Computed values

With PBEsol, we obtain for Sb at the Si position in monoclinic Cd4SiSe6 [Cc, #9] (1 in every 4 substituted) a substitution energy E_sub of 1.89 eV.